[hybrid DFT (HSE06)] Ca2OPo (space group P4/nmm): elastic constant C33 = 87.41 GPa, elastic constant C44 = 18.35 GPa, Poisson's ratio (Hill average) = 0.299
[DFT (LDA)] Pt2TaS2Se4 (space group P3m1, #156): calculated band gap = 0.00 eV
[hybrid DFT (HSE06)] Ag7Pd (space group Fm-3m, #225), in the unit cell of PdZn7: calculated band gap = 0.00 eV
[hybrid DFT (HSE06)] Cs2LiCdF6 (space group I4/mmm) (remark: doubtful: it relaxed to a cell whose proportions differ from the given one's by over 8%): energy of formation = -2.32 eV/atom